{"formula": "Ni₂TlSe₂", "sg": "I4/mmm", "xc": "GGA-PBEsol", "density of states within about 0.2 eV of the Fermi level [states/eV per atom]": 0.946}
{"formula": "Mn2Fe3Co2", "case": "(110) film, about 11 Å thick (on the ordered crystal's own axes), with Pd for the outermost Co", "xc": "HSE", "density of states within about 0.2 eV of the Fermi level [states/eV per atom]": 0.279, "spin polarisation near the Fermi level [%]": -5.69, "largest spin moment on one atom [μB]": 3.775}
{"formula": "(101) Nb₄GaGe surface", "sg": "P4/mcc", "case": "6.0 Å film", "xc": "vdW-DF2", "density of states within about 0.2 eV of the Fermi level [states/eV per atom]": 0.889}
{"formula": "(110) Ta₂Ni₃ surface", "sg": "P4/nmm", "case": "4.4 Å film", "xc": "GGA-PBEsol", "density of states within about 0.2 eV of the Fermi level [states/eV per atom]": 0.708}
{"formula": "(110) Sc₃RhNi₂ surface", "sg": "P4/mmm", "case": "4.4 Å film", "xc": "BEEF-vdW", "remark": "doubtful", "density of states within about 0.2 eV of the Fermi level [states/eV per atom]": 0.721}
{"formula": "TiNb₃C₂As₂", "sg": "P3m1", "xc": "GGA-PBEsol", "density of states within about 0.2 eV of the Fermi level [states/eV per atom]": 0.279, "shear modulus (Hill average) [GPa]": 137.7, "Young's modulus (Hill average) [GPa]": 340.0, "elastic constant C11 [GPa]": 359.0, "elastic constant C12 [GPa]": 114.3, "elastic constant C13 [GPa]": 154.1}
{"formula": "(110) YMn₄Si₂ surface", "sg": "Cmmm", "case": "14.7 Å film", "xc": "HSE", "density of states within about 0.2 eV of the Fermi level [states/eV per atom]": 0.441}
{"formula": "Zr5Ru4Ni", "sg": "P4/mmm", "xc": "r²SCAN", "density of states within about 0.2 eV of the Fermi level [states/eV per atom]": 0.583}
{"formula": "Cr2ZrS4", "case": "(001) film, about 11 Å thick (on the ordered crystal's own axes), with Te for the outermost S", "xc": "HSE", "density of states within about 0.2 eV of the Fermi level [states/eV per atom]": 0.241, "spin polarisation near the Fermi level [%]": 43.32, "largest spin moment on one atom [μB]": 2.998}
{"formula": "(112̄0) SrCoGe₂ surface", "sg": "R3̄m", "case": "8.0 Å film", "xc": "vdW-DF-cx", "density of states within about 0.2 eV of the Fermi level [states/eV per atom]": 0.877, "spin polarisation near the Fermi level [%]": -1.37}
{"formula": "Sc₃As₂S", "sg": "Immm", "xc": "HSE03", "density of states within about 0.2 eV of the Fermi level [states/eV per atom]": 0.251}
{"formula": "Mg₄ZnSn₃", "sg": "P4/mmm", "xc": "r²SCAN", "density of states within about 0.2 eV of the Fermi level [states/eV per atom]": 0.385}
{"formula": "(100) Sc₂Co₂Zn surface", "sg": "Immm", "case": "9.8 Å film", "xc": "MGGAC", "density of states within about 0.2 eV of the Fermi level [states/eV per atom]": 0.712}
{"formula": "Ta₂NbAl₂", "case": "(100) thin film, about 14 Å thick (on the ordered crystal's own axes), with Zn for the outermost Al", "xc": "r²SCAN", "density of states within about 0.2 eV of the Fermi level [states/eV per atom]": 0.722}
{"formula": "Co₂Pt₅Ni₃", "sg": "C2/m", "xc": "r²SCAN", "density of states within about 0.2 eV of the Fermi level [states/eV per atom]": 0.857, "spin polarisation near the Fermi level [%]": -63.27, "shear modulus (Hill average) [GPa]": 106.7, "Young's modulus (Hill average) [GPa]": 276.6, "largest spin moment on one atom [μB]": 2.213, "Poisson's ratio (Hill average)": 0.296}
{"formula": "(0001) Mg₂RuIn surface", "sg": "P6₃/mmc", "case": "8.3 Å film", "xc": "r²SCAN", "density of states within about 0.2 eV of the Fermi level [states/eV per atom]": 0.568}
{"formula": "Rh₂ZnGe", "sg": "Fm3̄m", "xc": "optB86b-vdW", "density of states within about 0.2 eV of the Fermi level [states/eV per atom]": 0.481, "mean Fermi velocity [10⁵ m/s]": 4.079}
{"formula": "(100) Zr₂PtGe₂ surface", "sg": "P4/mbm", "case": "13.1 Å film", "xc": "GGA-PBEsol", "density of states within about 0.2 eV of the Fermi level [states/eV per atom]": 0.573}
{"formula": "(101) TaAl surface", "sg": "I4₁/amd", "case": "10.7 Å film", "xc": "HSE", "density of states within about 0.2 eV of the Fermi level [states/eV per atom]": 0.515}
{"formula": "(001) ZrNiSi₂ surface", "sg": "Cmcm", "case": "3.8 Å film", "xc": "r²SCAN", "density of states within about 0.2 eV of the Fermi level [states/eV per atom]": 0.606}
{"formula": "(101̄0) Sc₃Pt₂Sn₃ surface", "sg": "P6̄2m", "case": "6.4 Å film", "xc": "HISS", "density of states within about 0.2 eV of the Fermi level [states/eV per atom]": 0.448}
{"formula": "(110) TiTaCo₂ surface", "sg": "P4/mmm", "case": "4.0 Å film", "xc": "MS0", "density of states within about 0.2 eV of the Fermi level [states/eV per atom]": 1.045}
{"formula": "(100) Ca₆AuZn₅ surface", "sg": "Cmmm", "case": "7.7 Å film", "xc": "HSE", "density of states within about 0.2 eV of the Fermi level [states/eV per atom]": 0.641}
{"formula": "Nb3Ru", "case": "(010) film, about 9 Å thick ({110} on the underlying cubic axes), with V for the outermost Nb", "xc": "SG4", "remark": "doubtful", "density of states within about 0.2 eV of the Fermi level [states/eV per atom]": 1.121}